Calculated properties

Task: estimate the PET-MAD-S 1.6 (machine-learned potential) result for PdTe2 in Pbca (remark: doubtful: it includes the strain energy of another functional's geometry).
Answer: total energy with respect to the pyrite-type structure 3.090 meV/atom

Q: What does PBE+D3(BJ) give for orthorhombic RuS2 in Pnnm, #58?
A: The total energy with respect to the pyrite-type structure is 44.34 meV/atom.

Task: estimate the PBEsol result for 1T-PdSe2 in P-3m1 (remark: doubtful: it includes the strain energy of another functional's geometry).
Answer: total energy with respect to the pyrite-type structure -32.34 meV/atom

Q: What does r2SCAN+rVV10 give for IrTe2 in C2/m (remark: doubtful: it includes the strain energy of another functional's geometry)?
A: The total energy with respect to the pyrite-type structure is -78.74 meV/atom.

Q: What does PET-OMAD-S (machine-learned potential) give for trigonal RhSe2 in P-3m1, #164 (remark: doubtful: it includes the strain energy of another functional's geometry)?
A: The total energy with respect to the pyrite-type structure is 71.58 meV/atom.

Task: estimate the PBE+D3(BJ) result for hexagonal Se2Zn in P63/mmc, #194.
Answer: total energy with respect to the pyrite-type structure 302.6 meV/atom

Q: What does LDA give for orthorhombic RuSe2 in Pnnm, #58?
A: The total energy with respect to the pyrite-type structure is 27.90 meV/atom.